Calculated properties

Calculations on tetragonal zirconium titanium oxide (Zr2TiO6) (space group P42/mnm, tetragonal) with HSE06 hybrid DFT yield a formation energy from the elements of -3.40 eV atom⁻¹.